Computed values

Formula  Space group  Case  Theory  Remark  Result
BaCoNb2O8  P-1  at 600 K  r2SCAN+U  -  median free path (heat carriers) 1.6 nm; median speed (heat carriers) 2.2 km/s; median lifetime (heat carriers) 0.81 ps
As4 Ca3 In2  Pnnm, No. 58  600 K  r2SCAN+rVV10  -  cubic forces at classical thermal displacements percent of harmonic 27; four phonon percent of heat carrying phonons scattering 19; tunnelling percent of conductivity 23
Ba1 Bi1 O5 V1  P1̄, No. 2  -  r²SCAN  -  energy above hull 0.0 meV/atom; cohesive energy 5.41 eV/atom; density 5.74 g/cm³; formation energy with spin-orbit coupling -2.460 eV/atom
Ge2Ta2O7  Cmc21  electrons  HSE06+SOC  -  Seebeck coefficient at 300 K (doping 1e+18 per cm³) -506 μV/K; Seebeck coefficient at 300 K (doping 1e+19 per cm³) -309 μV/K; Seebeck coefficient at 300 K (doping 1e+20 per cm³) -129 μV/K; Seebeck coefficient at 300 K (doping 1e+21 per cm³) -37 μV/K
As1 Ge1 Te3  P2₁/m, No. 11  300 K  r2SCAN+rVV10  metallic, and in good metals electrons carry most of the heat; the lattice part leaves out scattering by electrons, so may be too high  electronic thermal conductivity by Wiedemann Franz at 300 K (r2SCAN) 5.2 W/(m K); lattice thermal conductivity within one 100 nm grain (a) 0.38 W/(m K); lattice thermal conductivity within one 100 nm grain (b) 0.99 W/(m K); lattice thermal conductivity within one 100 nm grain (c) 0.57 W/(m K)
bradleyite (Na₃Mg(CO₃)(PO₄))  -  electrons  HSE06+SOC  -  Seebeck coefficient at 300 K (doping 1e+18 per cm³) -428 μV/K; Seebeck coefficient at 300 K (doping 1e+19 per cm³) -235 μV/K; Seebeck coefficient at 300 K (doping 1e+20 per cm³) -81 μV/K
In1 O8 P2 Sc1  I4̄m2, No. 119  -  r²SCAN  -  largest longitudinal e 0.21 C/m²; largest longitudinal d 1.2 pC/N; largest shear d 3.0 pC/N; size of hydrostatic d 0.0 pC/N; largest longitudinal g 13.2 mV m/N; largest thickness coupling k2 0.2 %
GeNb(PO4)3  R3c  -  r²SCAN  -  powder d 2.06 pm/V; largest d with pump and harmonic polarised alike 3.02 pm/V; Miller ratio 0.220 pm/V
Fe4OF6  P42/nmc  -  r2SCAN+U  -  isochoric specific heat at 298 K 0.669 J/(g K)
Fe1 H2 O6 P2 Rb1  P6₃mc, No. 186  -  r2SCAN+U and HSE06  -  elastic constant (C11) 170 GPa; elastic constant (C12) 58.9 GPa; elastic constant (C13) 21.8 GPa; elastic constant (C33) 40.3 GPa; elastic constant (C44) 14.1 GPa
Mg1 Si1 Sr1  Pnma, No. 62  electrons  r2SCAN+SOC  The undoped crystal's own electrons and holes change the coefficient by 10 μV/K or more up to 10¹⁸ per cm³ at 300 K, up to 10¹⁹ at 600 K and up to 10²⁰ at 900 K, and the second set's often at heavier doping and lower temperature too. Those values hang on the gap, and on giving electrons and holes the same relaxation time. r2SCAN usually makes a gap too narrow. HSE06 gives these bands a gap of 0.35 eV  Seebeck coefficient at 900 K (doping 1e+18 per cm³) -59 μV/K; Seebeck coefficient at 900 K (doping 1e+19 per cm³) -113 μV/K; Seebeck coefficient at 900 K (doping 1e+20 per cm³) -234 μV/K; Seebeck coefficient at 900 K (doping 1e+21 per cm³) -131 μV/K
Mg3MoO6  R3  holes  r2SCAN+SOC  -  Seebeck coefficient at 900 K (doping 1e+18 per cm³) 871 μV/K; Seebeck coefficient at 900 K (doping 1e+19 per cm³) 673 μV/K; Seebeck coefficient at 900 K (doping 1e+20 per cm³) 475 μV/K; Seebeck coefficient at 900 K (doping 1e+21 per cm³) 278 μV/K
Cd1 Mg3 Te4  P4̄3m, No. 215  Cd 3d core level, reference: cadmium, in space group 194  r²SCAN  -  binding energy from the valence band top 404.33 eV; binding energy shift -0.87 eV; initial state part of the shift -1.84 eV; screening part of the shift 0.97 eV
Al1 Bi2 Ni1 O6  R3, No. 146  -  r2SCAN+U and HSE06  signs depend on the cell's orientation  piezoelectric stress coefficient (e11) -0.33 C/m²; piezoelectric stress coefficient (e14) -0.21 C/m²; piezoelectric stress coefficient (e15) 1.25 C/m²; piezoelectric stress coefficient (e22) 0.32 C/m²; piezoelectric stress coefficient (e31) 1.65 C/m²; piezoelectric stress coefficient (e33) 2.15 C/m²
potassium lanthanum sulfide (KLaS₂)  R3̄m, No. 166  holes  r2SCAN+SOC  -  Seebeck coefficient at 300 K (doping 1e+18 per cm³) 601 μV/K; Seebeck coefficient at 300 K (doping 1e+19 per cm³) 407 μV/K; Seebeck coefficient at 300 K (doping 1e+20 per cm³) 243 μV/K; Seebeck coefficient at 300 K (doping 1e+21 per cm³) 156 μV/K
C1 Se1 Y2  R3̄m, No. 166  -  HSE  -  electronic permittivity 11.4; refractive index 3.37; birefringence 0.278; reflectance below the gap 0.294; electronic polarisability 15.0 Å³ per formula unit